DFT results

With DFT-r2SCAN, we obtain for ZrSiSb in P4/nmm a calculated band gap of 0.00 eV.

Calculations on orthorhombic TiV₃ in Immm with DFT-r2SCAN yield a shear modulus of 52 GPa and a Young's modulus of 136 GPa.

With r2SCAN+rVV10, we obtain for monoclinic Rb₃(SeH)Se in P2₁/c a density of 3.42 g/cm³, an energy above competing phases of 40 meV/atom and a cohesive energy of 2.72 eV/atom.

With derived from HSE06, and from the study of doping limits (r2SCAN, against HSE06's band edges), we obtain for anhydrite (calcium sulfate) a span between the two doping limits of 5.13 eV.

With evGW0, we obtain for chalcopyrite ZnGeSb2 in I-42d a calculated band gap of 0.76 eV.

With DFT-r2SCAN, we obtain for tetragonal ScMn₂B₂ in I4/mmm a largest atomic moment of 2.44 μB, a magnetisation of 0.00 T, a size of the spin polarisation at Fermi level of 0.00 % and a lead of parallel spins over the best other order of -184 meV per magnetic atom.

Calculations on monoclinic Bi₃TeSe₃ in P2₁/m with HSE06 with spin-orbit coupling yield a narrowing of HSE06's band gap by spin-orbit coupling of 0.00 eV.

With r2SCAN+rVV10, we obtain for hexagonal Nd₁₀Bi₃Te₃ in P6̄2m an elongation of the equilibrium shape of 1.01, a flatness of the equilibrium shape of 1, a share of the equilibrium shape on its main form of face of 46 %, a mean surface energy of the equilibrium shape of 0.99 J/m², a formation energy of a 5 nm particle of -0.887 eV per atom and a sphericity of the equilibrium shape of 0.95.

Calculations on tetragonal HfTi₂Al₅ in I4/mmm with DFT-r2SCAN yield a bulk modulus of 118 GPa.

With DFT-r2SCAN, we obtain for cubic Gd₂Sn₂O₇ (gadolinium stannate) in Fd3̄m a density of 7.67 g/cm³, an energy above competing phases of -91 meV/atom and a cohesive energy of 5.93 eV/atom.

Calculations on BaHfN2 in P4/nmm with DFT-r2SCAN yield an electronic permittivity of 6.49, a lowest optical vibration at Γ of 71 cm⁻¹ and a highest vibration at Γ, with the longitudinal shift of 748 cm⁻¹.

With G0W0 with spin-orbit coupling, we obtain for tetragonal K₂TeBr₂Cl₄ in I4/m a calculated band gap of 3.91 eV.

Calculations on orthorhombic Y₂NiGaGe₅ in Amm2 with DFT-r2SCAN yield a bulk modulus of 89 GPa.

Calculations on a neutral iron-site vacancy (VFe) in tetragonal Sc₂FeIr₅B₂ in P4/mbm with DFT-r2SCAN yield a change of the net moment by a vacancy of -5.68 μB.

Calculations on tetragonal HoNi₂Si₃ in I4/mmm with DFT-r2SCAN yield a density of 6.84 g/cm³, an energy above competing phases of 37 meV/atom and a states at Fermi level of 0.43 per eV per atom.

With DFT-r2SCAN, we obtain for a (511̄) slab of monoclinic PtIn in C2/m a surface energy of 1.11 J/m2.

With DFT-r2SCAN, we obtain for hexagonal LaHgGa in P6₃mc a volume of 25.2 Å³/atom.

Calculations on bismuth-II with r2SCAN+rVV10 yield a magnetic moment of 0.00 μB/atom.

With the study of a defect (r2SCAN+rVV10, against HSE06's band edges), we obtain for Na on Cd's site in HgCd2S3 in Cc a defect's formation energy in mid-gap, under the growth that favours it of 0.78 eV.

With the study of a defect (r2SCAN, against HSE06's band edges), we obtain for a substitutional chromium impurity at the bismuth site (CrBi) in monoclinic Bi₂Mo₃O₁₂ (dibismuth trimolybdenum dodecaoxide) in P2₁/c a defect's formation energy in mid-gap, under the growth that favours it of 1.81 eV.

Calculations on a (001) slab of tetragonal LaScGe in I4/mmm with DFT-r2SCAN yield a work function of 2.27 eV.

Calculations on monoclinic Cu₂GeSe₂S in Cc with DFT-r2SCAN yield a magnetic moment of 0.00 μB/atom.

Calculations on a (100) slab of monoclinic In₂Te₂Se in Cc with r2SCAN+rVV10 (remark: may be polar) yield a surface energy of 0.50 J/m2.

Calculations on LiNbO3-type zinc metatitanate in R3c with DFT-HSE06 yield a complexity factor of the electrons in HSE06 of 7.8, an electron mass in HSE06, in the lightest direction of 1.89 mₑ, an electron mass in HSE06, in the heaviest direction of 2.99 mₑ, a least vertical distance from the electrons' band to the next, near its edge, in HSE06 of 0.00 eV, an assured complexity factor of the electrons in HSE06 of 3.4 and an assured density-of-states mass of the electrons in HSE06 of 6.95 mₑ.

With DFT-r2SCAN, we obtain for orthorhombic Mn₂FeAl in Imm2 a largest atomic moment of 3.22 μB, a magnetisation of 0.00 T, a size of the spin polarisation at Fermi level of 0.00 % and a lead of parallel spins over the best other order of -63 meV per magnetic atom.

Calculations on pyrochlore dysprosium stannate with DFT-r2SCAN (remark: no self-trapped carrier was found) yield an electron self-trapping energy of 0.00 eV.

Calculations on triclinic Bi₁₆Ti₁₅SnO₅₆ in P1̄ with DFT-r2SCAN yield a density of 7.45 g/cm³, an energy above competing phases of 37 meV/atom and a cohesive energy of 5.40 eV/atom.

With r2SCAN (on a learned potential's structures, which DFT didn't relax again where its forces were small, with any size correction from that potential's own relaxations), we obtain for tetragonal ordered Mg₀.₈Zn₀.₂O in I4/m (ion: H, by: interstitial, directions: 1) a migration barrier for interstitial H along the easiest path of 0.421 eV.

With DFT-r2SCAN, we obtain for Ho3Tl5 in Cmcm a shear modulus of 23 GPa and a Young's modulus of 63 GPa.

With DFT-r2SCAN, we obtain for monoclinic Ca₂VN₃ in C2/c a magnetic moment of 0.00 μB/atom.

With DFT-HSE06, we obtain for alpha-strontium cyanamide a formation energy of -0.86 eV/atom. Measurements on SrCN2 (phase not stated) find a formation enthalpy of -72.5 kcal/mol (298 K).

Calculations on monoclinic Nb₂Cr₂C₃ in C2/m with DFT-PBEsol yield a calculated band gap of 0.00 eV.